Calculated properties

Crystal  Symmetry  System  Method  Remark  Result
Sc-doped tetragonal (P42/nmc) Hf0.5Zr0.5O2 with Sc on 6.25% of cation sites and compensating vacancies on 1.56% of O sites  -  clamped to the polar phase's (111) plane at 0% biaxial strain, in its own lowest orientation, one quasi-random Hf15Zr15Sc2O63 cell  DFT (PBEsol)  not checked against measurements  tr(ε∞)/3 5.34
clean Ru(0001) surface  -  C atom (in C4H11OSi; bonded to 3 H and Si) of reacted SiMe3(OEt) (split into C4H11OSi (on Ru) and CH3 (on Ru)), coverage 0.99 per nm²  r2SCAN ΔSCF on r2SCAN+rVV10 geometries  its lab check passed, but had no case like this; other products may be lower  BE(C 1s) relative to the Fermi edge with single-line experimental calibration 283.40 eV
loss of one H atom from adsorbed CHOH to the surface, forming COH* and H*, on Si-terminated Mo3Si(110)  -  -  r2SCAN+rVV10//rev-vdW-DF2  not checked against measurements  ΔrE for separately adsorbed species 0.55 eV
alpha-quartz SiO2  P3221  Hf on Si's site next to interstitial H, charge 0, spin 1/2, about C1 symmetry, nucleus: O with 2 Si at 1.61 to 1.62 Å, 2.33 Å from the atom with the most spin, mean of 2 alike  HSE06 hybrid DFT  this charge is never the stable one  smallest-magnitude principal value of the ¹⁷O hyperfine tensor -12.1 MHz; intermediate-magnitude principal value of the ¹⁷O hyperfine tensor -12.1 MHz; oxygen-17 hyperfine interaction tensor eigenvalue farthest from zero -26.6 MHz; core-polarization contribution to the ¹⁷O isotropic hyperfine coupling constant 3.43 MHz
rutile O2Ti  P42/mnm, no. 136  point defect v_Ti, charge 0, spin 1, about C1 symmetry, nucleus: Ti with 6 O at 1.80 to 2.06 Å, 4.04 Å from the atom with the most spin  PBEsol on HSE06 geometries  the state is in doubt  isotropic HFCC of titanium-47 -0.39 MHz; anisotropic HFCC b(⁴⁷Ti) in A∥ = A_iso + 2b -0.13 MHz; Voronoi spin population of the atom 0.002 electrons
single Ag atom on free-standing monolayer 1H-WS2 with one S of the top layer substituted by O  -  where it lands from below  r2SCAN+rVV10  this method missed its lab check  z (mid-plane of the sheet = 0) -3.68 Å
Pt(PF3)4/Cu(111), clean surface  -  coverage 1.14 per nm², intact  r2SCAN+rVV10  this method missed its lab check; at best metastable, as a reacted form is lower in r2SCAN+rVV10  Ead (negative values indicate attraction to the surface) -0.96 eV
amorphous multicomponent oxide with In, Ga and Zn cations in a mole ratio of 3:2:1  -  Ga atom (neighbours O at 1.84, 1.84 and 1.86 Å; nearest metal In at 2.87 Å; 1.82 Å from the defect) with the most spin in its sphere at an O vacancy (charge +1; the missing O was bonded to 3 In and 1 Ga; nearest metals Ga at 1.8 Å, In at 2.3 Å, In at 2.6 Å, In at 2.7 Å and In at 3.7 Å)  LAK on r2SCAN geometries  a learned potential made the glass; this form is never the stable one in HSE06  spin-up minus spin-down s-electron count in the atomic PAW sphere 0.097 electrons; p spin population ρp inside the atom's PAW sphere 0.095 electrons; local d spin magnetization in the PAW sphere 0.002 electrons